calcium pyroantimonate [C2/m] by AM05 → hole mass (harmonic mean over directions) 2.311 m_e
GaBAsSb [I2₁2₁2₁] by DFT (LDA) → hole mass (harmonic mean over directions) 0.151 m_e